sodium cadmium arsenide (NaCdAs) (Pnma, #62), (001) facet, slab thickness = 12.0 Å | hybrid DFT (HSE06) | IP 3.42 eV
magnesium lutetium titanium oxide (MgLu₂TiO₆) (R3̄, #148), (112̄0) facet, slab thickness = 8.1 Å | DFT (r2SCAN) | IP 6.36 eV
(010) Al₃BNP₃ surface (Cm, #8), slab thickness = 8.7 Å | DFT (LDA) | IP 5.36 eV
RbKC2 (Pnma), (010) surface, 14.3 Å film | r2SCAN+D3(BJ)-ATM | IP 3.74 eV
gold cobalt sulfide (AuCoS₂) (R3̄m, #166), (112̄0) facet, slab thickness = 10.0 Å | DFT-PBEsol | IP 5.49 eV
(100) ordered PbSe₀.₇₅Te₀.₂₅ surface (Imm2, #44), slab thickness = 6.2 Å | DFT-PBEsol | IP 4.38 eV
(100) ordered SrSe₀.₈Te₀.₂ surface (I4/m, #87), slab thickness = 5.0 Å | DFT (r2SCAN) | IP 4.69 eV
calcium bismuth sulfide (CaBi₂S₄), neutral bismuth vacancy (VBi) in a sheet, 28-atom simulation cell | DFT (r2SCAN) (remark: doubtful) | IP 6.11 eV